Simulation summary

formula & symmetry & theory & ⟨V$_{Bader}$⟩(Sr) [Å3] & ⟨V$_{Bader}$⟩(Rh) [Å3] & ⟨V$_{Bader}$⟩(Sn) [Å3] \\
\hline
monoclinic Sr$_{4}$RhSn & C2/c, monoclinic & DFT-r2SCAN & 26.7 & 42.2 & 67.9 \\